Simulation summary

titanium disilicide (Fddd, no. 70), substitutional K on the Ti site by r²SCAN => Bader charge on K 0.54 e, K magnetic moment 0 μB, relaxation volume 22.7 Å³, minimum K-Si distance 2.70 Å, minimum K-Ti distance 3.12 Å
Ni2Al3 (P-3m1), K migration by the vacancy mechanism, on Al's site, paired with a vacancy of Al by r²SCAN => Bader atomic charge of potassium in the transition-state configuration 0.59 e, magnetic moment of K at the transition state 0 μB, transition-state relaxation volume 8.2 Å³, nearest potassium-aluminum distance at the transition state 2.70 Å, nearest potassium-nickel distance at the transition state 2.80 Å